Q: What does MS0 give for MnNiPtAl in F-43m?
A: The formation energy is -0.7 eV per atom.

Task: estimate the DFT-LDA result for K₂MgGeSe₄ in I4̄2m.
Answer: volume 25 Å³ per atom

Q: What does SevenNet-l3i5 (machine-learned potential) give for VFe4AlSi2 in R-3m (-2.25% biaxial strain in the (10-10) plane) (remark: without LO-TO splitting)?
A: The highest zone-center phonon is 388 cm⁻¹.

Q: What does r²SCAN give for LiBaAgVSe₄ in I4̄ (remark: without LO-TO splitting)?
A: The highest zone-center phonon is 333 cm⁻¹.

Task: estimate the HISS result for Cd2Hg2S3Te in Pc.
Answer: hole mass (harmonic mean over directions) 0.329 m_e and energy of mixing from Hg4S3Te and Cd4S3Te in the Pmn21 structure 1.252 meV/atom

Task: estimate the r2SCAN+SOC result for L21 MnPd₂In ((001) biaxial strain, ε_∥ = +1.5%, ε_⊥ = 0).
Answer: density of states within about 0.2 eV of the Fermi level 0.424 states/eV per atom, largest spin moment on one atom 4.221 μB and largest orbital moment on one atom, in size 0.008 μB
When unstrained MnPd2In (cubic, Fm-3m) is measured, the ordered moment is 4.3 μB (for Mn, 4.2 K).

Q: What does HISS give for TiCu₂Sb in P4/mmm?
A: The bulk modulus is 126 GPa.

Task: estimate the HSE result for KTaO₃ in Cmmm.
Answer: calculated band gap 3.6 eV
In the lab, KTaO3 (perovskite) shows a band gap of 3.5 eV (indirect).

Task: estimate the HISS+SOC result for Cu₂HgSiSe₄ in I4̄2m (-3% isotropic strain within the (001) plane).
Answer: calculated band gap 1.7 eV

Q: What does LDA (VWN) give for ordered TaSi₀.₅Ge₀.₅ in P2/m?
A: The density of states within about 0.2 eV of the Fermi level is 0.424 states/eV per atom and the mean Fermi velocity is 7.501 10⁵ m/s.

Task: estimate the HSE12s+SOC result for TaWNb₂C₄ in Pmm2.
Answer: calculated band gap 0.0 eV

Q: What does r²SCAN give for Ca₂AlTaO₆ in Fm3̄m (lattice fixed to that of Sr₂AlTaO₆)?
A: The lowest optical phonon at the zone centre (negative if imaginary) is -173.6 cm⁻¹.

Task: estimate the HSE result for La2Rh2Ag in P2/m (+2.4% biaxial strain in the (001) plane, other dimensions held).
Answer: calculated band gap 0.0 eV

Task: estimate the optB88-vdW result for HgInAlTe₄ in I4̄.
Answer: hole mass (harmonic mean over directions) 0.175 m_e, shear modulus (Hill average) 15.87 GPa, Young's modulus (Hill average) 41.78 GPa, elastic constant C11 52.16 GPa and elastic constant C12 26.40 GPa

Task: estimate the r²SCAN result for Rh2GaB2 in I4/mmm.
Answer: calculated band gap 0.0 eV

Task: estimate the GGA-PBEsol result for BaRuPb₂O₆ in R3̄.
Answer: density of states within about 0.2 eV of the Fermi level 0.401 states/eV per atom, spin polarisation near the Fermi level 28.00 %, shear modulus (Hill average) 20.34 GPa, Young's modulus (Hill average) 56.07 GPa, elastic constant C11 116.5 GPa and elastic constant C12 79.52 GPa

Q: What does GGA-PBEsol give for HfWTi₂Si₄ in Pm?
A: The volume is 15 Å³ per atom.

Q: What does r²SCAN give for Mg₂YPt₂ in I4/mmm?
A: The density is 8.841 g/cm³, the mean distance to the nearest neighbour is 2.759 Å, the lattice constant a is 3.990 Å, the lattice constant c is 12.45 Å and the mean distance from the Pt site to its first shell of neighbours is 2.661 Å.

Q: What does r2SCAN+D3(BJ) give for TiAs₂S₆ in R3 (-1.5% isotropic strain within the (0001) plane)?
A: The volume is 23 Å³ per atom.

Task: estimate the r²SCAN result for Sr3PtO4 in I4/mmm (remark: without LO-TO splitting).
Answer: highest zone-center phonon 683 cm⁻¹

Task: estimate the GGA-PBEsol result for TlCdInI₃Br₃ in P1.
Answer: mean electronic relative permittivity 4.963 and long-wavelength refractive index (mean over directions) 2.228

Q: What does HSE06+D3(BJ) give for HfZrS4 in P-3m1 (+2.25% biaxial strain in the (0001) plane, other dimensions held)?
A: The calculated band gap is 1.8 eV.

Task: estimate the GGA-PBEsol result for Cd2Mg3ZnTe6 in P1.
Answer: static dielectric constant 10

Q: What does DFT-LDA give for Sb₂Te₅ in C2/m?
A: The calculated band gap is 0.0 eV.